DFT results

[r2SCAN] Ca-doped polar orthorhombic Hf0.5Zr0.5O2 (Pca2₁) with Ca on 6.25% of cation sites and charge-compensating vacancies on 3.12% of O sites, (001) film at 0% biaxial strain, one quasi-random Hf15Zr15Ca2O62 cell, single domain, axis 1 the long one and 3 along the polarization as counted from fluorite (remark: not checked against measurements): C44 = 83 GPa, C55 = 73 GPa, C66 = 104 GPa